First-principles data

| compound | space group | case | method | remark | result |
|---|---|---|---|---|---|
| 4H-SiC | P63mc | N on C's site, 4H polytype, hexagonal (h) C site, charge +1, no free-carrier scattering, averaged over directions | PBEsol (partly with r2SCAN force constants) + T-matrix and Boltzmann transport | the same calculation in r2SCAN missed its lab check on dopants that give free carriers; the defect's scattering is probably a little low | defect concentration for a 10% reduction in lattice thermal conductivity at 300 K 3.7e+20 cm^-3 |
| wurtzite AlN | P63mc | C on Al's site, neutral, 1 unpaired electron, C relaxed off the site, averaged over directions | r2SCAN + T-matrix and Boltzmann transport | this method missed its lab check; leaves out scattering by the defect's spin or reorientation | defect concentration for a 10% reduction in lattice thermal conductivity at 300 K 1e+19 cm^-3; defect concentration for a 50% reduction in lattice thermal conductivity at 300 K 1.5e+20 cm^-3 |